First-principles data

According to ωB97M-V//r2SCAN+rVV10, the reaction Al* + 3 F* + Al(CH3)3(g) → Al vacancy + AlF2(CH3)(g) + AlF(CH3)2(g) at a top Al atom (originally bonded to 4 F and 2 O) on glassy AlOF (rebuilt surface structure, A_cell = 1.39 nm²) (remark: r2SCAN+rVV10 missed its lab check on which materials etch; one site of one small amorphous model) has an overall reaction energy per atom removed of 4.97 eV. According to r2SCAN+rVV10, the reaction Al* + 3 F* + Ga(NMe2)3(g) → AlF2(NMe2)(g) + GaF(NMe2)2(g) at the added Al atom (originally bonded to 5 F) on defective α-AlF₃(01-12) surface with one AlF₃ added as an ad-unit (simulation cell with a 1.92 nm² cross-section parallel to the surface) (remark: this method missed its lab check on which materials etch) has an overall reaction energy per atom removed of 3.67 eV. According to rev-vdW-DF2//r2SCAN+rVV10, the reaction Hf* + 4 F* + 4 CH4(g) → Hf vacancy + Hf(CH3)4(g) + 4 HF(g) at a top Hf atom (originally bonded to 6 F) on HfF4(100) (1.52 nm² cell) (remark: r2SCAN+rVV10 missed its lab check on which materials etch) has an overall reaction energy per atom removed of 12.31 eV. According to r2SCAN+rVV10, the reaction Ni* + 2 F* + CH4(g) → Ni vacancy + NiF(CH3)(g) + HF(g) at a top Ni atom (originally bonded to 5 F) on NiF₂ (110) surface (simulation cell with a 1.20 nm² cross-section parallel to the surface) (remark: this method missed its lab check on which materials etch) has an overall reaction energy per atom removed of 6.93 eV. According to RPBE//r2SCAN+rVV10, the etch reaction LaF3(s) + 2 C2H6(g) → LaF(C2H5)2(g) + 2 HF(g) of bulk LaF3 (P-3c1) (remark: only r2SCAN+rVV10 has a lab check's verdict) has an overall reaction energy per atom removed of 8.00 eV. According to HSE06-D3(BJ)//r2SCAN+rVV10, the reaction Zn* + 2 F* + SiBr4(g) → Zn vacancy + ZnFBr(g) + SiFBr3(g) at a top Zn atom (originally bonded to 5 F) on ZnF₂ (110) surface (simulation cell with a 1.65 nm² cross-section parallel to the surface) (remark: r2SCAN+rVV10 missed its lab check on which materials etch) has an overall reaction energy per atom removed of 2.26 eV. At the HSE06-D3(BJ)//r2SCAN+rVV10 level, the reaction In* + 3 F* + SiCl4(g) → In vacancy + InF2Cl(g) + SiFCl3(g) at a top In atom (originally bonded to 6 F) on InF3(01-12) (1.17 nm² cell) (remark: r2SCAN+rVV10 missed its lab check on which materials etch) shows an overall reaction energy per atom removed of 3.70 eV. At the HSE06-D3(BJ)//r2SCAN+rVV10 level, the reaction Al* + 3 F* + SiCl4(g) → Al vacancy + AlF2Cl(g) + SiFCl3(g) at a top Al atom (originally bonded to 2 O and 2 F) on amorphous Al2O3 with 7.2 F per nm² (1.11 nm² cell) (remark: r2SCAN+rVV10 missed its lab check on which materials etch; one patch of a glass that a learned potential made; the surface is metastable, as it has a lower form) shows an overall reaction energy per atom removed of 2.93 eV. At the r2SCAN+rVV10 level, the reaction Zr* + 4 F* + Sn(acac)2(g) → Zr vacancy + ZrF3(acac)(g) + SnF(acac)(g) at a top Zr atom (originally bonded to 6 F) on ZrF₄(100) in the β phase (simulation cell with a 1.54 nm² cross-section parallel to the surface) (remark: this method missed its lab check on which materials etch) shows an overall reaction energy per atom removed of 2.99 eV. At the RPBE//r2SCAN+rVV10 level, the etch reaction GaF3(s) + HI(g) → GaF2I(g) + HF(g) of solid GaF₃ (R-3c) (remark: only r2SCAN+rVV10 has a lab check's verdict) shows an overall reaction energy per atom removed of 0.50 eV. According to HSE06-D3(BJ)//r2SCAN+rVV10, the reaction Ga* + 3 F* + DME(g) → Ga vacancy + GaF3(DME)(g) (DME = 1,2-dimethoxyethane) at a top Ga atom (originally bonded to 3 F and 2 O) on β-Ga₂O₃(010) slab with a fluorinated surface holding 11.6 F per nm² (simulation cell with a 1.37 nm² cross-section parallel to the surface) (remark: not checked against measurements; the surface is metastable, as it has a lower form) has an overall reaction energy per atom removed of 3.00 eV. According to rev-vdW-DF2//r2SCAN+rVV10, the reaction Hf* + 4 F* + CH4(g) → Hf vacancy + HfF3(CH3)(g) + HF(g) at a top Hf atom (originally bonded to 5 F and 1 O) on amorphous HfO₂ surface with an F coverage of 6.7 nm⁻² (simulation cell with a 1.19 nm² cross-section parallel to the surface) (remark: r2SCAN+rVV10 missed its lab check on which materials etch; one patch of a glass that a learned potential made; the surface is metastable, as it has a lower form) has an overall reaction energy per atom removed of 5.61 eV. According to rev-vdW-DF2//r2SCAN+rVV10, the etch reaction MgCl2(s) + PMe3(g) → MgCl2(PMe3)(g) of solid MgCl₂ (R-3m) (remark: only r2SCAN+rVV10 has a lab check's verdict) has an overall reaction energy per atom removed of 1.36 eV. According to r2SCAN+rVV10, the reaction Co* + 2 Cl* + HCOOH(g) → Co vacancy + CoCl(HCOO)(g) + HCl(g) at a top Co atom (originally bonded to 5 Cl) on CoCl2(10-14) (1.49 nm² cell) (remark: this method missed its lab check on which materials etch) has an overall reaction energy per atom removed of 3.06 eV. According to RPBE//r2SCAN+rVV10, the etch reaction NiCl2(s) + CH3COOH(g) → NiCl(CH3COO)(g) + HCl(g) of bulk NiCl2 (R-3m) (remark: only r2SCAN+rVV10 has a lab check's verdict) has an overall reaction energy per atom removed of 1.28 eV. At the rev-vdW-DF2//r2SCAN+rVV10 level, the reaction Sn* + 4 F* + 2 SiCl4(g) → Sn vacancy + SnF2Cl2(g) + 2 SiFCl3(g) at a top Sn atom (originally bonded to 6 F) on SnF₄ (001) surface (simulation cell with a 1.65 nm² cross-section parallel to the surface) (remark: r2SCAN+rVV10 missed its lab check on which materials etch) shows an overall reaction energy per atom removed of 1.53 eV.